Calculated properties

Q: What does r2SCAN meta-GGA give for NbNiGe (Pnma)?
A: The bulk modulus B0 is 204 GPa.

Q: What does r2SCAN meta-GGA give for Zr6InGa3 (Cmcm)?
A: The largest sphere-integrated spin magnetic moment is 0.56 Bohr magnetons.

Q: What does r2SCAN meta-GGA give for AgNb2F11 (Ibam)?
A: The n(Ag 4d) per atom summed over filled states is 9.9, the mean energy of the filled silver 4d states measured from the valence band edge is -0.29 eV, the n(Nb 4d) per atom summed over filled states is 2.1, the mean energy of the filled niobium 4d states measured from the valence band edge is -6.10 eV, the n(F 2p) per atom summed over filled states is 5.5 and the mean energy of the filled fluorine 2p states measured from the valence band edge is -4.39 eV.

Q: What does HSE06 hybrid DFT give for SrCuN (C2/c)?
A: The calculated electronic band gap is 1.37 eV.

Q: What does HSE06 hybrid DFT give for C14H18N6 (P-1)?
A: The calculated electronic band gap is 5.03 eV.

Task: estimate the r2SCAN+U result for CrVF5 (C2/c).
Answer: shear modulus μ 25.8 GPa, Young's modulus (Y) 70.3 GPa, Poisson's ratio 0.36, D_calc 3.60 g/cc, B 83.5 GPa and AU 25

Task: estimate the r2SCAN meta-GGA result for MgAgAl (Imma).
Answer: 11 component of the elastic stiffness tensor in Voigt notation 150 GPa, 12 component of the elastic stiffness tensor in Voigt notation 30.3 GPa, 13 component of the elastic stiffness tensor in Voigt notation 60.2 GPa, 22 component of the elastic stiffness tensor in Voigt notation 164 GPa, 23 component of the elastic stiffness tensor in Voigt notation 57.1 GPa and 33 component of the elastic stiffness tensor in Voigt notation 132 GPa

Task: estimate the r2SCAN meta-GGA result for ScPdIn2 (I4/mmm) (remark: metallic, and in good metals electrons carry most of the heat).
Answer: B/G 2.97, speed of sound (longitudinal) 3.94 km/s, shear-wave speed cs 1.90 km/s, average speed of sound 2.14 km/s, Debye temperature 234 K and κ_min 0.58 W/mK

Q: What does r2SCAN shifted to the HSE06 gap give for BiScO3 (bismuth scandate) (C2/m)?
A: The static refractive index n(0) is 2.25, the high-frequency relative permittivity is 5.05, the n(589 nm) is 2.33, the optical birefringence (λ → ∞) is 0.090, the birefringence Δn at 589 nm is 0.117 and the Abbe number is 20.

Task: estimate the r2SCAN+rVV10 result for PbSn2As2 (R-3m).
Answer: hyperbolic bandwidth 0.00 eV and average interband dielectric loss factor ε″ over the 800–2500 nm band 44

Task: estimate the r2SCAN+U+rVV10 result for RbKCo2Cl8 (P-1).
Answer: ΔE to next VB (same spin) 0.03 eV

Task: estimate the r2SCAN meta-GGA result for skutterudite rhodium triarsenide.
Answer: Rh 4d PDOS at EF (states/eV/Rh atom) 0.011, As 4s PDOS at EF (states/eV/As atom) 0.002 and As 4p PDOS at EF (states/eV/As atom) 0.003